DFT-PBE gives a trigonal InCuO2(11-20) slab [P3m1] (5.2 Å thick film) a mean nearest-neighbour distance of 1.995 Å, a film thickness (nucleus to nucleus) of 3.710 Å and a shortest nearest-neighbor distance of 1.900 Å. DFT-PBEsol gives a (001) film of SrH2 (about 14 Å thick, with F for the outermost H) an IP of 4.11 eV. DFT-PBEsol predicts that Cu substituting for Zn (site 3 of 4) in MgZn2O3 [P3m1] (25% Cu) (remark: doubtful) has a total spin moment ms of the cell of 0.357 μB and a maximum local spin moment of 0.204 μB. PET-MAD-S 1.6 (machine-learned potential) predicts that hexagonal AlRhTh [P-62m] has a formation energy of -0.97 eV/atom. PET-OMat-S (machine-learned potential) gives a hexagonal SnMn3(0001) slab [P63/mmc] (6.5 Å thick film) a specific surface energy of 1.32 J/m2. WC gives substitutional Nb on the Ti site (Nb_Ti) in Ti2La2O7 pyrochlore (1 in every 8 substituted) (remark: doubtful: it includes the strain energy of another functional's geometry) a substitution energy E_sub of 1.79 eV. DFT-PBE gives monoclinic SnGe2Si5 [Cm] a cell volume per atom of 23.0 Å3/atom. AM05 gives a wurtzite-derived ZnSiN2(100) slab (10.5 Å thick film) (remark: doubtful: it includes the strain energy of another functional's geometry) a specific surface energy of 2.20 J/m2. DFT-PBEsol gives the (0001) surface of LuF3 [P-3c1] (6.8 Å film) an IP of 8.83 eV. DFT-PBEsol predicts that ferroelectric TaLiO3 [R3c] has a cell length a of 5.140 Å, a lattice parameter c of 13.77 Å, a mass per unit volume of 7.460 g/cm³, a mean nearest-neighbour distance of 1.940 Å and a mean nearest-neighbour (NN) distance of tantalum for a coordination number of 6 of 1.989 Å. As measured, it has a = 5.153, c = 13.78 Å (rhombohedral perovskite) and a density of 7.45 g/cm³ (3m, single crystal). PW91 gives orthorhombic Co3PdSi8 [Cmmm] a near-Fermi-level density of states (DOS, window half-width ≈ 0.4 eV) of 0.260 states/eV per atom. EAM (force field) gives monoclinic AuPdPtNi [Cm] a bulk modulus B0 of 193 GPa. DFT-PBE gives a C11b WSi2(110) slab (6.9 Å thick film) a near-Fermi-level density of states (DOS, window half-width ≈ 0.2 eV) of 0.723 states/eV per atom. rev-vdW-DF2 predicts that a two-dimensional (2D) nanosheet of 3R-NbS2 [R3m] (1 ML) has an E_vac − EF of 6.26 eV. WC gives trigonal GaInAsSb [P3m1] (at a (0001) biaxial strain of +0.5%, indices referred to the ordered structure's axes) a near-Fermi-level density of states (DOS, window half-width ≈ 0.4 eV) of 0.146 states/eV per atom. DFT-PBEsol gives the neutral O self-interstitial (O_i) in cubic TiSrO3 (40-atom host supercell) a calculated largest eigenvalue gap in the neighborhood of the Fermi level of 1.221 eV and a calculated HOMO-LUMO gap of 1.221 eV. Experiment gives undoped TiSrO3 (cubic perovskite, Pm-3m) a band gap of 3.2 eV. PET-OMat-S (machine-learned potential) gives neutral H at an interstitial site (H_i) in A15 PtNb3 (32-atom cell, Pt-rich growth conditions) a ΔEf of 0.24 eV. PET-OMAD-S (machine-learned potential) gives tetragonal GaBiLa2Br3 [P4/mmm] a bulk modulus B0 of 43 GPa. DFT-PBEsol gives an orthorhombic In4Au(110) slab [Ccce] (5.6 Å thick film) (remark: doubtful) a near-Fermi-level density of states (DOS, window half-width ≈ 0.2 eV) of 0.577 states/eV per atom. rSCAN gives TaNbW6Si6Ge2 [Fmm2] (remark: doubtful: it includes the strain energy of another functional's geometry) a mixing energy relative to TaW3Si3Ge and NbW3Si3Ge in the Pmm2 structure of -0.002 meV/atom. optB88-vdW predicts that substitutional Mg on the In site (Mg_In) in monoclinic In2GeSiO7 [Cm] (16.7% Mg doping) has a total spin moment ms of the cell of 1 μB and a maximum local spin moment of 0.274 μB. DFT-PBE gives Sb substituting for Ge (site 2 of 4) in Ge2SiN4 [Pm] (1 in 8) (remark: doubtful: it includes the strain energy of another functional's geometry) a substitution energy E_sub of 4.40 eV. r2SCAN+D3(BJ) predicts that rhombohedral Ga2In3P3As2 [R3m] has an orientationally averaged effective hole mass (harmonic average) of 0.161 m_0. r2SCAN+D3(BJ) predicts that a two-dimensional (2D) nanosheet of monoclinic Sn2ZrHfS8 [Pm] (thickness of 2 layers) has a mean nearest-neighbour distance of 2.539 Å, an out-of-plane distance between the outermost atoms of 8.968 Å and a mean interlayer spacing ⟨d⟩ of 5.952 Å. optB86b-vdW gives B substituting for C (next to 6 Hf) in Hf3TaC4 [R-3m] (1 in 16) (remark: doubtful: it includes the strain energy of another functional's geometry) a substitution energy E_sub of 1.27 eV. r2SCAN+rVV10 gives the (11-20) surface of In3GaN3As [P3m1] (8.9 Å film) (remark: doubtful: it includes the strain energy of another functional's geometry) a specific surface energy of 0.66 J/m2. PBEsol+U gives Hf2ZrSnTi4O16 [C2] a calculated VBM–CBM gap of 2.99 eV. DFT-r2SCAN predicts that monoclinic Pb5S2Se3 [C2/m] has a calculated largest eigenvalue gap in the neighborhood of the Fermi level of 0.668 eV and a calculated HOMO-LUMO gap of 0.668 eV. DFT-PBE gives Mg4Zn4Te5Se3 [Pm] a mean nearest-neighbour (NN) distance of selenium for a coordination number of 4 of 2.570 Å and a mean nearest-neighbour (NN) distance of tellurium for a coordination number of 4 of 2.740 Å. PBE0@PBE predicts that tetragonal SiS2 has a calculated minimum direct band gap of 4.558 eV. vdW-DF-C09 predicts that hexagonal AgZn7 [P-6m2] (remark: doubtful: the cell and its end members may not have kept one structure) has a mixing enthalpy (reference states: Zn and Ag, both in space group P63/mmc) of -53.56 meV/atom. DFT-r2SCAN gives Al substituting for Fe in L10 NiFe [P4/mmm] (1 in 16) a near-Fermi-level density of states (DOS, window half-width ≈ 0.4 eV) of 0.560 states/eV per atom, a spin polarisation near the Fermi level of -50.41 %, a total spin moment ms of the cell of 51.82 μB and a maximum local spin moment of 2.906 μB.